First-principles data

## As5P, atomically thin sheet, biaxial in-plane strain ε = +3%
r2SCAN results
remark: doubtful: it relaxed to a cell whose proportions differ from the given one's by over 8%
lowest optical phonon frequency at Γ (imaginary shown as negative): 24.72 1/cm

## HfN5Zr4 [I4/mmm], under biaxial strain of +2.4% in the (001) plane
r2SCAN results
out-of-plane strain normal to (001): -1.130 %

## AlCo2Cu5 [C2/m]
EAM (force field) results
arithmetic mean of the Voigt and Reuss shear moduli: 34.75 GPa
Young's modulus (Voigt–Reuss–Hill average): 92.64 GPa
polycrystalline Poisson's ratio ν (Hill average): 0.333
vL (polycrystal): 4.197 km/s
vt (polycrystal): 2.101 km/s
ΘD (elastic): 304.8 K

## CSi6Sn3 [Imm2], under biaxial strain of -0.5% in the (001) plane
PET-OMAD-S (machine-learned potential) results
volume: 21.4 Å3/atom

## Cl4Cu4I2RbTl [Pm]
PET-MAD-S 1.6 (machine-learned potential) results
lowest optical phonon frequency at Γ (imaginary shown as negative): 26.69 1/cm

## Co4GaInY4 [C2], NM calculation
r2SCAN results
D(E) averaged from about 0.2 eV below to about 0.2 eV above EF: 0.856 states/eV per atom
energy relative to the ferromagnetically initialized state: 74.95 meV per Co atom

## Ag12Al5Zn [P-62m]
PBEsol results
volume: 16.0 Å3/atom

## LaNa3Te3 [R-3]
PBEsol results
median of the optical transition energies: 4.177 eV

## As4GeS8 [F-43m], pressure: 3 GPa
HSE06 results
lattice parameter a: 10.34 Å
calculated density: 3.782 g/cm³
⟨dNN⟩: 2.320 Å
shortest bond length from As to its first coordination sphere: 2.398 Å
longest As–X distance (X = first-shell neighbor): 2.717 Å
volumetric strain: -5.816 %

## CoIn2 [Fm-3m]
OFR2 results
ΔEf: 0.05 eV per atom

## Co3Cu5Pt4 [P3m1], under uniaxial strain of +0.75% in the [11-20] direction
PBEsol results
volume: 12.7 Å3/atom

## C12H8N2Te4 [P-1], pressure: 0.5 GPa
r2SCAN+D3(BJ) results
D(E) averaged from about 0.4 eV below to about 0.4 eV above EF: 0.084 states/eV per atom

## CuSiY [P6_3/mmc]
LDA results
D(E) averaged from about 0.2 eV below to about 0.2 eV above EF: 0.432 states/eV per atom

## HgScAlSe2Te2 [C2]
r2SCAN results
ΔEf: -0.84 eV per atom

## Co2Mo3NiSi3 [P3m1], under uniaxial strain of +2% in the [1-100] direction
PET-OMat-S (machine-learned potential) results
E_strain: 1.373 meV atom⁻¹
uniaxial stress σ (positive in tension): 1.556 GPa

## F6K2Zr [P-62m]
PBEsol+SOC results
electron effective mass m*: 2.57 m_e